Within r2SCAN meta-GGA, interstitial H near the polar-face SiO2/4H-SiC interfaces, model 3 (SiO2/4H-SiC(000-1) C-face interface 2, 2.4 Å into the amorphous SiO2, neighbours 1 O at q = +1 and 1 O at q = -1) (remark: one site in one model; includes a wider rearrangement of the stack; its rebonding leaves an atom further out short of a bond; involves a charge that breaks a bond of the interface's own; the H stays a proton, with its electrons on the stack's own atoms; its depth differs with its charge; the same calculation in HSE06 missed its lab check) is found to have a thermodynamic charge-state transition energy (+1/0) measured from the valence band top of 4H-SiC of 0.36 eV.